DFT results

Formula	Space group	Method	Computed E$_g$ [eV]
Hg$_3$Zn$_3$TeS$_2$Se$_3$	P31m	HSE06@PBE	0.9